First-principles data

1. Co2FePt8 in C2/m: r2SCAN magnetic moment 0.93 μ_B/atom
2. F4KNp in Cmmm: r2SCAN magnetic moment 0.00 μ_B/atom